| Compound | System | Theory | Remark | Result |
|---|---|---|---|---|
| a-InGaZnO (In:Ga:Zn = 3:1:2) | O atom (bonded to 2 In, 1 Ga and 1 Zn; 2.67 Å from the defect) at interstitial H (charge -1; as H on metal; nearest metals In at 1.8 Å, Zn at 2.0 Å, Ga at 2.7 Å, In at 2.8 Å and Zn at 2.9 Å) | HSE06 on r2SCAN geometries | such values missed their lab check; a learned potential made the glass; usually not the lowest form at this charge; includes a lasting rearrangement of the glass | C_Q(¹⁷O) -3.35 MHz |
| amorphous Ga-Zn oxide (Ga:Zn = 1:5) | O atom (bonded to 1 Ga and 2 Zn; 3.81 Å from the defect) at interstitial H (charge -1; as H on metal; nearest metals Zn at 1.6 Å, Zn at 1.8 Å, Zn at 3.1 Å, Zn at 3.2 Å and Ga at 3.3 Å) | LAK on r2SCAN geometries | such values missed their lab check; a learned potential made the glass; usually not the lowest form at this charge | C_Q(¹⁷O) 4.49 MHz |
| Ga2O3 in the amorphous phase | O atom (bonded to 3 Ga; 3.41 Å from the defect) at interstitial H (charge +1; as a hydroxyl; nearest metals Ga at 2.4 Å, Ga at 2.5 Å, Ga at 2.5 Å, Ga at 2.6 Å and Ga at 3.0 Å) | r²SCAN | such values missed their lab check; a learned potential made the glass | C_Q(¹⁷O) 5.35 MHz; quadrupolar asymmetry parameter ηQ 0.37 |
| amorphous oxide of Ga and Zn in the atomic ratio 1:2 | O atom (bonded to 2 Ga and 1 Zn; 3.78 Å from the defect) at interstitial H (charge +1; as a hydroxyl; nearest metals Zn at 2.3 Å, Zn at 2.4 Å, Ga at 2.5 Å, Zn at 2.8 Å and Zn at 3.0 Å) | HSE06 on r2SCAN geometries | such values missed their lab check; a learned potential made the glass | C_Q(¹⁷O) 4.71 MHz |
| amorphous oxide of In and Ga in the atomic ratio 3:1 | O atom (bonded to 4 In; 3.74 Å from the defect) at interstitial H (charge +1; as a hydroxyl; nearest metals In at 2.6 Å, In at 2.6 Å, In at 2.6 Å, In at 2.8 Å and In at 3.2 Å) | LAK on r2SCAN geometries | such values missed their lab check; a learned potential made the glass; includes a lasting rearrangement of the glass | C_Q(¹⁷O) 1.03 MHz |
| a-InGaZnO (In:Ga:Zn = 4:1:1) | O atom (bonded to 2 In and 2 Ga at 1.87 to 2.26 Å), quenched structure 5, no defects | r2SCAN with semicore states | such values missed their lab check; a learned potential made the glass; the sign means little, as η is near 1 | C_Q(¹⁷O) -0.93 MHz |
| amorphous oxide of Ga and Zn in the atomic ratio 5:1 | O atom (bonded to 3 Ga at 1.83 to 1.92 Å) (the 3rd highest in coupling of 3 such), quenched structure 6, no defects | r2SCAN with semicore states | such values missed their lab check; a learned potential made the glass | C_Q(¹⁷O) 4.40 MHz |
| a-InGaZnO (In:Ga:Zn = 1:1:4) | O atom (bonded to 1 In and 2 Zn; to 1 In and 3 Zn without the defect; 2.88 Å from the defect) at an O vacancy holding one H (charge -1; as H on metal; the missing O was bonded to 1 In and 3 Zn; nearest metals Zn at 1.7 Å, Zn at 1.9 Å, Zn at 2.0 Å, In at 2.4 Å and Zn at 3.6 Å) | r²SCAN | such values missed their lab check; a learned potential made the glass; it may ionize in a larger cell; metals trap two of the electrons, and in HSE06 such forms are almost never as stable as charge +1; includes a lasting rearrangement of the glass; the sign means little, as η is near 1 | C_Q(¹⁷O) 5.32 MHz; quadrupolar asymmetry parameter ηQ 0.92 |
| amorphous InGaZnO4 with a low mass density of 4.75 g cm⁻³ | O atom (bonded to 1 In, 1 Ga and 1 Zn; 2.72 Å from the defect) at interstitial H (charge +1; as a hydroxyl; nearest metals Ga at 2.4 Å, Zn at 2.6 Å, In at 2.7 Å, Ga at 3.2 Å and Zn at 3.3 Å) | HSE06 on r2SCAN geometries | such values missed their lab check; a learned potential made the glass; includes a lasting rearrangement of the glass | C_Q(¹⁷O) 5.33 MHz |
| a-InGaZnO (In:Ga:Zn = 1:2:1) | O atom (bonded to 1 In and 2 Ga; 3.37 Å from the defect) at interstitial H (charge -1; as H on metal; nearest metals Zn at 1.6 Å, Ga at 1.8 Å, Ga at 2.6 Å, Ga at 3.2 Å and In at 3.2 Å) | LAK on r2SCAN geometries | such values missed their lab check; a learned potential made the glass; usually not the lowest form at this charge; includes a lasting rearrangement of the glass | C_Q(¹⁷O) -4.23 MHz |
| amorphous oxide of Ga and Zn in the atomic ratio 2:1 | O atom (bonded to 2 Ga and 1 Zn; 3.03 Å from the defect) at an O vacancy holding one H (charge +1; as H on metal; the missing O was bonded to 2 Ga and 1 Zn; nearest metals Ga at 1.6 Å, Zn at 1.9 Å, Ga at 2.1 Å, Zn at 3.4 Å and Zn at 3.7 Å) | LAK on r2SCAN geometries | such values missed their lab check; a learned potential made the glass | C_Q(¹⁷O) -4.71 MHz |
| a-InGaZnO (In:Ga:Zn = 2:1:1) | O atom (bonded to 1 In, 2 Ga and 1 Zn; 2.86 Å from the defect) at interstitial H (charge -1; as a hydroxyl; nearest metals Zn at 2.6 Å, Ga at 2.7 Å, In at 2.7 Å, In at 2.7 Å and Zn at 3.1 Å) | HSE06 on r2SCAN geometries | such values missed their lab check; a learned potential made the glass; it may ionize in a larger cell; metals trap two of the electrons, and in HSE06 such forms are almost never as stable as charge +1 | C_Q(¹⁷O) -1.51 MHz |